Calculated properties

Formula  System  Method  Cl 3p contribution to the hole orbital after ionisation without geometry relaxation [%]  N 2p contribution to the hole orbital after ionisation without geometry relaxation [%]  V 3d contribution to the hole orbital after ionisation without geometry relaxation [%]  C 2p contribution to the hole orbital after ionisation without geometry relaxation [%]  r.m.s. radius of the orbital that loses an electron on vertical ionisation [Å]
gaseous V(NtBu)Cl3  name: (tert-butylimido)trichlorovanadium  ωB97M-V//ωB97X-D3(BJ)  37  35  14  11  2.1